First-principles data

r2SCAN+D3(BJ) predicts that a nanosheet of HfTaSSe3 (Pm, #6) (2L) has a mean nearest-neighbour (NN) spacing of 2.547 Å, a vertical distance between the top and bottom atoms of 9.420 Å and a mean interlayer distance of 6.187 Å.
PET-MAD-S 1.6 (machine-learned potential) predicts that AgBiSTe (P4/nmm, #129) has a ΔHf of -0.2 eV per atom.
r2SCAN+D3(BJ)-ATM gives a neutral N vacancy in pyrite-type palladium pernitride (Pd-rich limit, 48-atom supercell) (remark: doubtful) a formation energy E_f of 3.0 eV.
PBEsol gives Y6Zn5Sn (C2/m) a density of electronic states g(E) within roughly 0.4 eV on either side of the Fermi level of 0.770 states/eV per atom.
BEEF-vdW predicts that a neutral C interstitial in Sr3LaPt8 (Cm, #8) (supercell of 36 atoms) has a density of electronic states g(E) within roughly 0.4 eV on either side of the Fermi level of 0.509 states/eV per atom.
optB88-vdW gives a (110) film of Nb5Pd4As4 (about 7 Å thick) a workfunction of 4.4 eV.
r²SCAN predicts that MnFeCo20Ni2 (Amm2, #38) (remark: doubtful: it includes the strain energy of another functional's geometry) has a mixing enthalpy with respect to Pmm2 FeCo10Ni and Pmm2 MnCo10Ni of -2.316 meV per atom.
r²SCAN predicts that FeCo2Ni4 (Cm) has a computed band gap Eg of 0.0 eV.